PBE0-D3(BJ)/SMD//B3LYP-D4 predicts that the aqueous reaction Si(NH2)3-N(SiH3)2 + NH2O⁻ (Si–N scission, SiN_x cluster model) (3 additional explicit H₂O, etchant at 1 mol L⁻¹, associative reaction path) (remark: this method missed its lab check; ωB97M-V's Si-N barriers are far below those from measured etch rates) has a largest free energy barrier at 25 °C measured from the reactants or any preceding minimum of 92.1 kJ/mol and a log10 k (Eyring, per bond, k in s⁻¹, 25 °C, 1 M etchant) of -3.3.